compound & symmetry & case & method & remark & result \\
\hline
Zn3BeO4 & Pmn21 & - & DFT-r2SCAN & - & mean atomic volume 10 Å^3/atom \\
KHg2O2I & P6222 & - & r2SCAN+rVV10 & - & ω$_{max}$ 676 cm⁻¹; highest long-wavelength LO phonon frequency ω$_{LO}$ 676 cm⁻¹; mean phonon frequency 201 cm⁻¹; Θ$_{D}$ from the first moment of the phonon DOS 385 K; maximum phonon gap 135 cm⁻¹; zero-point energy correction 37.3 meV/atom \\
Tl$_{2}$Mn(H$_{2}$P$_{2}$O$_{7}$)$_{2}$·2H$_{2}$O & P$\bar{1}$, no. 2 & - & r2SCAN+U and HSE06 & - & band center of the strongest IR absorption 2604 cm⁻¹; intensity of the strongest IR band 8988 km/mol; sum of infrared (IR) band intensities 37428 km/mol; highest longitudinal-optic (LO) polar mode frequency 3441 cm⁻¹ \\
arsenic pentaselenide & Fdd2, no. 43 & - & r2SCAN+rVV10 & - & mean atomic volume 31 Å^3/atom \\
Ba$_{2}$Zn$_{2}$ClF$_{7}$ & P2$_{1}$/m, no. 11 & - & DFT-r2SCAN & - & mean on-site force constant Φ$_{ii}$ of Ba 94 N/m; mean on-site force constant Φ$_{ii}$ of Zn 173 N/m; mean on-site force constant Φ$_{ii}$ of Cl 59 N/m; mean on-site force constant Φ$_{ii}$ of F 85 N/m \\
Li$_{4}$SrP$_{2}$ & R$\bar{3}$m, no. 166 & electrons as charge carriers & HSE06 with spin–orbit coupling & - & absolute Seebeck coefficient S(T = 900 K) at doping level N = 1e+18 cm⁻³ -670 μV K⁻¹; absolute Seebeck coefficient S(T = 900 K) at doping level N = 1e+19 cm⁻³ -472 μV K⁻¹; absolute Seebeck coefficient S(T = 900 K) at doping level N = 1e+20 cm⁻³ -278 μV K⁻¹; absolute Seebeck coefficient S(T = 900 K) at doping level N = 1e+21 cm⁻³ -113 μV K⁻¹ \\
lithium zinc silicate & P2$_{1}$/c, no. 14 & at 300 kelvin & DFT-r2SCAN & - & κ$_{ph}$ 9.8 W m⁻¹ K⁻¹; monoisotopic lattice thermal conductivity 10 W m⁻¹ K⁻¹; phonon thermal conductivity κ$_{ph}$ in grains of size 100 nm 5.2 W m⁻¹ K⁻¹; thermal diffusivity α (lattice only) 3.6 mm²/s; isochoric heat capacity Cv 2.73 MJ/(m³ K); heat-capacity-weighted anharmonic linewidth-to-frequency ratio in percent 1.6 \\
In2CrF6 & P-1 & - & r2SCAN+U & - & ω$_{max}$ 574 cm⁻¹; highest long-wavelength LO phonon frequency ω$_{LO}$ 574 cm⁻¹; mean phonon frequency 237 cm⁻¹; Θ$_{D}$ from the first moment of the phonon DOS 455 K; maximum phonon gap 8 cm⁻¹; zero-point energy correction 44.1 meV/atom \\
ScZr$_{3}$F$_{15}$ & R$\bar{3}$c, no. 167 & at 300 kelvin & DFT-r2SCAN & - & phonon frequency at which cumulative κ$_{lat}$ reaches 50% of the total 74 cm⁻¹; phonon frequency at which cumulative κ$_{lat}$ reaches 90% of the total 214 cm⁻¹ \\
ZrFeRhAl & F$\bar{4}$3m, no. 216 & at 300 kelvin & DFT-r2SCAN & - & third-order force as a percentage of the second-order force for classical thermal displacements 11; percentage contribution of four-phonon processes to the scattering of heat-carrying phonons 4; percentage of lattice thermal conductivity from wave-like tunnelling 0.00 \\
Sr$_{2}$FeRhO$_{6}$ & R$\bar{3}$, no. 148 & - & r2SCAN+U & - & rms vibrational amplitude of oxygen in the c direction at 298 K 0.100 Å; square root of the mean-square displacement (MSD) of O along an axis normal to c at 298 K 0.094 Å \\
defect chalcopyrite magnesium gallium selenide & - & electrons as charge carriers & r2SCAN with spin–orbit coupling & - & absolute Seebeck coefficient S(T = 900 K) at doping level N = 1e+18 cm⁻³ -456 μV K⁻¹; absolute Seebeck coefficient S(T = 900 K) at doping level N = 1e+19 cm⁻³ -264 μV K⁻¹; absolute Seebeck coefficient S(T = 900 K) at doping level N = 1e+20 cm⁻³ -124 μV K⁻¹ \\
Ni$_{2}$MnSnO$_{6}$ & R3, no. 146 & - & r2SCAN+U & - & square root of the per-axis mean-square displacement (MSD) of Ni at 298 K 0.061 Å; square root of the per-axis mean-square displacement (MSD) of Mn at 298 K 0.052 Å; square root of the per-axis mean-square displacement (MSD) of Sn at 298 K 0.054 Å; square root of the per-axis mean-square displacement (MSD) of O at 298 K 0.067 Å \\
MgGa$_{2}$SiN$_{4}$ & I$\bar{4}$2m, no. 121 & p-type transport & HSE06 with spin–orbit coupling & - & absolute Seebeck coefficient S(T = 900 K) at doping level N = 1e+18 cm⁻³ 839 μV K⁻¹; absolute Seebeck coefficient S(T = 900 K) at doping level N = 1e+19 cm⁻³ 641 μV K⁻¹; absolute Seebeck coefficient S(T = 900 K) at doping level N = 1e+20 cm⁻³ 444 μV K⁻¹; absolute Seebeck coefficient S(T = 900 K) at doping level N = 1e+21 cm⁻³ 256 μV K⁻¹ \\
PbVO$_{3}$Cl & Pnma, no. 62 & - & r2SCAN+rVV10 & - & vibrational free energy at 50 K 58 meV/atom; vibrational free energy at 100 K 55 meV/atom; vibrational free energy at 200 K 39 meV/atom; vibrational free energy at 298 K 16 meV/atom; vibrational free energy at 600 K -94 meV/atom; vibrational free energy at 1000 K -295 meV/atom \\
2H-tungsten ditelluride & P6$_{3}$/mmc, no. 194 & electrons as charge carriers & r2SCAN with spin–orbit coupling & The undoped crystal's own electrons and holes change the coefficient by 10 μV/K or more up to 10¹⁹ per cm³ at 900 K, and the second set's often at heavier doping and lower temperature too. Those values hang on the gap, and on giving electrons and holes the same relaxation time. r2SCAN usually makes a gap too narrow. HSE06 gives these bands a gap of 0.98 eV & absolute Seebeck coefficient S(T = 900 K) at doping level N = 1e+18 cm⁻³ -261 μV K⁻¹; absolute Seebeck coefficient S(T = 900 K) at doping level N = 1e+19 cm⁻³ -501 μV K⁻¹; absolute Seebeck coefficient S(T = 900 K) at doping level N = 1e+20 cm⁻³ -334 μV K⁻¹; absolute Seebeck coefficient S(T = 900 K) at doping level N = 1e+21 cm⁻³ -145 μV K⁻¹ \\
LiSmCu$_{2}$P$_{2}$ & P$\bar{3}$m1, no. 164 & - & DFT-r2SCAN & - & maximum phonon energy 48 meV \\
Ba$_{8}$P$_{4}$OF$_{2}$ & I4/mmm, no. 139 & - & r2SCAN+rVV10 & has imaginary modes; without LO-TO splitting & highest-frequency Γ mode without LO–TO splitting 317 cm⁻¹ \\
zinc-blende copper(I) bromide & - & - & DFT-r2SCAN & - & mean on-site force constant Φ$_{ii}$ of Cu 42 N/m; mean on-site force constant Φ$_{ii}$ of Br 86 N/m \\
Ag$_{2}$Cr$_{3}$SbS$_{8}$ & R$\bar{3}$m, no. 166 & at 600 kelvin & DFT-r2SCAN & - & 50% thermal conductivity accumulation frequency at 100 nm grain size 55 cm⁻¹; 90% thermal conductivity accumulation frequency at 100 nm grain size 202 cm⁻¹ \\
HfCoP & Pnma, no. 62 & - & DFT-r2SCAN & - & percent expansion of the a axis for 1% volume expansion 0.34; percent change in lattice parameter b per 1% change in volume 0.31; axial strain ε$_{c}$ (%) at a volume strain of 1% 0.35 \\
Na$_{2}$Pr$_{4}$O$_{2}$Cl$_{9}$ & P2$_{1}$/m, no. 11 & - & DFT-r2SCAN & - & square root of the per-axis mean-square displacement (MSD) of Na at 298 K 0.168 Å; square root of the per-axis mean-square displacement (MSD) of Pr at 298 K 0.103 Å; square root of the per-axis mean-square displacement (MSD) of O at 298 K 0.098 Å; square root of the per-axis mean-square displacement (MSD) of Cl at 298 K 0.143 Å \\
Ba3SrTi4O12 & I4mm & holes & r2SCAN with spin–orbit coupling & - & absolute Seebeck coefficient S(T = 900 K) at doping level N = 1e+18 cm⁻³ 766 μV K⁻¹; absolute Seebeck coefficient S(T = 900 K) at doping level N = 1e+19 cm⁻³ 568 μV K⁻¹; absolute Seebeck coefficient S(T = 900 K) at doping level N = 1e+20 cm⁻³ 370 μV K⁻¹; absolute Seebeck coefficient S(T = 900 K) at doping level N = 1e+21 cm⁻³ 182 μV K⁻¹ \\
K2AgP & Cmcm & electrons & r2SCAN with spin–orbit coupling & - & maximum PF/τ at room temperature 4.0 ×10¹⁰ W/(m K² s); maximum PF/τ at 600 K 13 ×10¹⁰ W/(m K² s); maximum PF/τ at 900 K 28 ×10¹⁰ W/(m K² s) \\